Computed values

crystal  symmetry  theory  remark  bulk over shear modulus  longitudinal sound speed [km/s]  transverse sound speed [km/s]  mean sound speed [km/s]  Debye temperature [K]  minimum lattice thermal conductivity [W/(m K)]
BaCr3(BO3)4  R32  r²SCAN+U  metallic, and in good metals electrons carry most of the heat  2.31  7.82  4.10  4.58  629  1.9